Computed values

| formula | symmetry | case | method | remark | result |
|---|---|---|---|---|---|
| ordered Mg₀.₂₅Zn₀.₇₅O | - | (100)-oriented film, about 11 Å thick, with tin in place of the outermost zinc | WC | - | IP 4.39 eV |
| chalcopyrite zinc germanium phosphide | - | Rh dopant on a Ge site, on 1 of 10 sublattice sites | r2SCAN meta-GGA | - | unit-cell parameter a 5.415 angstrom; unit-cell edge length c 10.80 angstrom; average distance from the dopant site to its 4 nearest neighbors 2.272 angstrom; change in average atomic volume -0.493 % |
| RuCo₂Ni₃Al₆ | P2/m, No. 10 | - | MS-PBEl | - | electronic density of states near the Fermi level (within about 0.4 eV) 0.346 states/eV per atom; spin polarisation near the Fermi level 20.07 %; maximum site-projected spin moment 0.500 μB |
| V2WMoS8 | P-6m2 | neutral W interstitial, 36-atom cell, from the pure elements | r2SCAN+D3(BJ)-ATM | - | formation enthalpy 1.50 eV |
| Hf₂CoNi | P4/mmm, No. 123 | Ti dopant on a Hf site, on 1 of 16 sublattice sites | r2SCAN meta-GGA | - | substitution energy 0.12 eV |
| LiAlTe₂ (lithium aluminum telluride) | I4̄2d, No. 122 | (110) face, slab thickness = 11.2 Å | DFT (PBEsol) | - | surface energy σ 0.40 J/m^2 |
| Ca₂Al₂O₅ (dicalcium aluminate) | Ima2, No. 46 | Na dopant on a Ca site, on 1 of 8 sublattice sites | HSE06 hybrid DFT | - | calculated largest eigenvalue gap in the neighborhood of the Fermi level 4.975 eV; calculated highest occupied to lowest unoccupied eigenvalue gap 0.000 eV |
| SrAu₂AgGe | - | (010)-oriented film, approximately 9 Å in thickness, {100}-oriented with respect to the parent tetragonal axes | DFT (PBEsol) | - | E_vac − EF 3.68 eV |
| BaSr₂Zn | P4mm, No. 99 | (110) face, slab thickness = 8.5 Å | HSE06 hybrid DFT | - | calculated bandgap energy 0.00 eV |
| Sr2SbBr | R-3m | - | PET-MAD-S 1.6 (machine-learned potential) | without LO-TO splitting | highest Γ-point phonon frequency 141 cm⁻¹ |
| Ti4Pd4Zn | I4/mmm | (001) surface, 7.6 Å film | DFT (PBEsol) | - | electronic density of states near the Fermi level (within about 0.2 eV) 1.166 states/eV per atom |
| In₅GaP₅Sb | Pmm2, No. 25 | neutral missing In atom (site 2 of 5), calculated in a cell of 24 atoms | MS1 | doubtful | total spin moment ms of the cell 0.273 μB; maximum site-projected spin moment 0.023 μB |
| Zr₃AgZn₂ | P4/mmm, No. 123 | vanadium dopant on a Zr site (13-fold site), on 1 of 12 sublattice sites | PET-OMat-S (machine-learned potential) | - | substitution energy 1.01 eV |
| C14 TiCr2 | P63/mmc | Si substituting for Cr (6-fold site), 1 in 24 | MACE-MPA-0 (machine-learned potential) | - | substitution energy -1.67 eV |
| CuH6N2Br | C2/c | P substituting for N, 1 in 12 | r2SCAN0 | - | calculated largest eigenvalue gap in the neighborhood of the Fermi level 4.508 eV; calculated highest occupied to lowest unoccupied eigenvalue gap 4.508 eV |
| VNi₇ | Fm3̄m, No. 225 | neutral antisite vanadium on the Ni sublattice (next to 12 Ni), calculated in a cell of 32 atoms | r2SCAN meta-GGA | - | mean outward displacement of first-shell atoms from the defect site -0.006 angstrom; maximum host-atom displacement Δr_max 0.006 angstrom |